| crystal | symmetry | theory | formation energy [eV per atom] |
|---|---|---|---|
| ordered Sr₀.₅Ca₀.₅Se | R3̄m | r²SCAN+rVV10 | -2.35 |